Simulation summary

DFT (PBEsol) run on SiO2(101) (α-cristobalite, 4.9 single silanols/nm²), band of the C-C stretch of CH3 bonded to C (mixed with the rock of CH3 bonded to C; the lower in wavenumber of 2 such; 3 modes per cell) at the reacting site after the step O-H* + Hf(OEt)4 → O-Hf(OEt)3* + EtOH, 1.6 nm² supercell (remark: not checked against measurements; the product may have lower forms) finished: surface-normal component of the infrared intensity per cell = 17 km/mol
rev-vdW-DF2 run on hydroxylated monoclinic ZrO2(-111) slab carrying 4.5 bridging OH groups per square nanometer, band of the bend of OH bonded to Hf and two Zr (the higher in wavenumber of 2 such; one mode per cell) at the reacting site after the step O-HfCl3* + H2O → O-HfCl2(OH)* + HCl (earlier: HfCl4 binds at O-H and loses Cl as HCl), 1.3 nm² supercell (remark: not checked against measurements; the product may have lower forms) finished: surface-normal component of the infrared intensity per cell = 38 km/mol
DFT (PBEsol) run on bare (0001)-oriented Ru, band of the skeletal bend at C bonded to O and Ru (mixed with the skeletal bend at Ru bonded to C and 9 Ru; 2 modes per cell) at the reacting site after the step W(CO)6 → W(CO)5* + CO*, 1.0 nm² supercell (remark: not checked against measurements; the product may have lower forms) finished: surface-normal component of the infrared intensity per cell = 0.2 km/mol
DFT (PBEsol) run on bare (111)-oriented Ir, band of the symmetric C-H stretch of CH2 bonded to C and Ir (mixed with the antisymmetric C-H stretch of CH3 bonded to C; one mode per cell) at the reacting site before the step ZnEt* → Zn* + Et* (earlier: ZnEt2 dissociates at its bond to Et), 1.0 nm² supercell (remark: not checked against measurements) finished: surface-normal component of the infrared intensity per cell = 1.4 km/mol
r2SCAN+rVV10 run on 2×1-reconstructed (100) face of silicon with one hydrogen atom chemisorbed on every dimer atom, band of the bend of CH bonded to two C (mixed with the skeletal bend at C bonded to two C and Si; the 8th highest in wavenumber of 9 such; one mode per cell) at the reacting site after the step Si-H* + SiPh(OMe)3 → Si-SiPh(OMe)2* + MeOH, 1.2 nm² supercell (remark: not checked against measurements; the product may have lower forms) finished: surface-normal component of the infrared intensity per cell = 2.5 km/mol
DFT (PBEsol) run on β-Si3N4(0001) functionalized with OH at 6.0/nm² and NH at 6.0/nm², band of the symmetric C-H stretch of CH3 bonded to N (6 modes per cell) at the reacting site after the step O-H* + Hf(NMe2)4 → O-Hf(NMe2)3* + HNMe2, 1.5 nm² supercell (remark: not checked against measurements; the product may have lower forms) finished: surface-normal component of the infrared intensity per cell = 75 km/mol
rev-vdW-DF2 run on bare (110)-oriented Mo, band of the skeletal bend at CH bonded to two C and two Mo (the lower in wavenumber of 2 such; 2 modes per cell) at the reacting site before the step C5H5* → C5H4* + H* (earlier: Cp is adsorbed alone), 1.1 nm² supercell (remark: not checked against measurements) finished: surface-normal component of the infrared intensity per cell = 0.0 km/mol
rev-vdW-DF2 run on amorphous InGaZnO4 with 6.9 OH per nm², band of the O-H stretch of hydrogen-bonded OH bonded to Ga and In (the higher in wavenumber of 2 such; one mode per cell) at the reacting site before the step O-H* + O-WF5* → (O)2WF4* + HF (earlier: WF6 binds at O-H and loses F as HF), 1.2 nm² cell (remark: not checked against measurements; one small patch, and a learned potential made the glass) finished: surface-normal component of the infrared intensity per cell = 17 km/mol